Calculated properties

PBEsol ΔSCF on r2SCAN geometries predicts that the (Mg_Hf–v_O) defect complex in m-hafnium oxide (charge 0, on the O site with 3 Hf at 2.04 to 2.14 Å, atom: Mg with 6 O at 2.05 to 2.28 Å, part of the defect) (remark: such values missed their lab check, which had only other elements; the frozen core may make Mg's shifts 10 to 20% too large) has a core-level Mg 2p binding-energy shift (relative to Mg on Hf's site at charge -2) of 0.62 eV.
r2SCAN ΔSCF gives the (Mg_Si–H_i) defect complex in α-quartz silica in P3221, #154 (charge -1, atom: Mg with 4 O at 1.84 to 2.07 Å, part of the defect) (remark: such values missed their lab check, which had only other elements; the frozen core may make Mg's shifts 10 to 20% too large) a core-level Mg 2p binding-energy shift (relative to Mg on Si's site at charge -2) of 1.82 eV, an initial-state part of the Mg 2p shift (relative to Mg on Si's site at charge -2) of 1.78 eV and a final-state (screening) part of the Mg 2p shift (relative to Mg on Si's site at charge -2) of 0.04 eV.
PBEsol ΔSCF on r2SCAN geometries gives P on O's site in MgO in Fm-3m (charge -1, atom: Mg with 5 O at 1.98 to 2.19 Å and 1 P at 2.27 Å, 2.3 Å from the defect) (remark: such values missed their lab check, which had only other elements; the frozen core may make Mg's shifts 10 to 20% too large) a core-level Mg 2p binding-energy shift (relative to the perfect crystal) of -0.99 eV.
PBEsol ΔSCF on r2SCAN geometries predicts that the (Li_Zn–Mg_Zn) defect complex in wurtzite zinc oxide (charge -1, atom: Mg with 4 O at 1.92 to 1.98 Å, part of the defect) (remark: such values missed their lab check, which had only other elements; the frozen core may make Mg's shifts 10 to 20% too large) has a core-level Mg 2p binding-energy shift (relative to Mg on Zn's site at charge 0) of -0.50 eV.
HSE06 ΔSCF on r2SCAN geometries gives the (Mg_Zr–H_i) defect complex in baddeleyite (zirconia) (charge -1, atom: Mg with 7 O at 2.07 to 2.54 Å and 1 H at 2.11 Å, part of the defect) (remark: such values missed their lab check, which had only other elements; the frozen core may make Mg's shifts 10 to 20% too large) a core-level Mg 2p binding-energy shift (relative to Mg on Zr's site at charge -2) of 0.31 eV.
PBEsol ΔSCF on r2SCAN geometries gives the (Mg_Zn–H_i) defect complex in IGZO in P2/m, #10 (Ga and Zn ordered in rows, charge +1, atom: Mg with 5 O at 1.94 to 2.16 Å, part of the defect) (remark: such values missed their lab check, which had only other elements; the frozen core may make Mg's shifts 10 to 20% too large) a core-level Mg 2p binding-energy shift (relative to Mg on Zn's site at charge 0) of 0.62 eV.
HSE06 ΔSCF on r2SCAN geometries gives the (Mg_Al–H_i) defect complex in sapphire (alumina) (charge 0, atom: Mg with 6 O at 1.87 to 2.22 Å and 1 H at 1.97 Å, part of the defect) (remark: such values missed their lab check, which had only other elements; the frozen core may make Mg's shifts 10 to 20% too large) a core-level Mg 2p binding-energy shift (relative to Mg on Al's site at charge -1) of 0.77 eV.
PBEsol ΔSCF on r2SCAN geometries predicts that the (C_Si–Mg_Si) defect complex in beta-silicon nitride in P63/m, #176 (charge -2, atom: Mg with 4 N at 1.94 to 2.02 Å, part of the defect) (remark: such values missed their lab check, which had only other elements; the frozen core may make Mg's shifts 10 to 20% too large) has a core-level Mg 2p binding-energy shift (relative to Mg on Si's site at charge -2) of 0.55 eV.
HSE06 ΔSCF on r2SCAN geometries gives the (F_O–Mg_Ti) defect complex in anatase titanium dioxide (charge -1, atom: Mg with 5 O at 1.99 to 2.10 Å and 1 F at 2.09 Å, part of the defect) (remark: such values missed their lab check, which had only other elements; the frozen core may make Mg's shifts 10 to 20% too large) a core-level Mg 2p binding-energy shift (relative to Mg on Ti's site at charge -2) of 0.41 eV.
r2SCAN ΔSCF predicts that the (Mg_C–H_i) defect complex in diamond (carbon) (charge -1, atom: Mg with 1 H at 1.56 Å and 10 C at 1.78 to 2.51 Å, part of the defect) (remark: such values missed their lab check, which had only other elements; the frozen core may make Mg's shifts 10 to 20% too large) has a core-level Mg 2p binding-energy shift (relative to Mg on C's site at charge -2) of 2.61 eV, an initial-state part of the Mg 2p shift (relative to Mg on C's site at charge -2) of 2.49 eV and a final-state (screening) part of the Mg 2p shift (relative to Mg on C's site at charge -2) of 0.12 eV.